Computed values

With r2SCAN+rVV10, we obtain for RuCp2 adsorbed on AlN(10-10), with one OH on each top Al and one H on each top N (adsorbed without dissociation, 1.08/nm²) (remark: the surface is metastable, as it has a lower form) a deformation energy of the surface of 0.05 eV, a deformation energy of the adsorbate of 0.01 eV, an interaction energy of the deformed adsorbate and surface of -0.65 eV and a nonlocal dispersion term of the adsorption energy of -0.44 eV.
With RPBE//r2SCAN+rVV10, we obtain for the removal of one surface atom as TiF(g) on F-covered (5.1 per nm²) rearranged C54-TiSi2(001), starting from the bare surface (lateral cell area of 1.57 nm²) (remark: not checked against measurements; a rebuilt layer, which a real surface needn't reach; an upper bound) a removal energy (at the easiest site found, with any ligands taken from the surface) of 5.21 eV.